Calculations on Cd2Hg2SSe3 (P3m1) with PBEsol yield an E_f of -0.38 eV/atom.
With RPA@r2SCAN, we obtain for RhPd7 (Fm-3m) (remark: doubtful: it includes the strain energy of another functional's geometry) an E_f of 0.00 eV/atom.
Calculations on LaYAl2 (P4/mmm) with PET-OMat-S (machine-learned potential) yield an E_f of -0.40 eV/atom.
Calculations on RaBi2O6 (P-31m) with MS-PBEl yield an E_f of -1.28 eV/atom.
Calculations on C6H12Cl2HgN4Te3 (P-1) with r2SCAN+rVV10 yield an E_f of -0.11 eV/atom.
With r²SCAN, we obtain for Bi2Sn3As6 (R3m) an E_f of 0.00 eV/atom.
With SevenNet-0 (machine-learned potential), we obtain for ordered ZnS0.8Te0.2 (I-4) an E_f of -0.71 eV/atom.
With MACE-MPA-0 (machine-learned potential), we obtain for TaNbAgCo3 (R3m) an E_f of 0.15 eV/atom.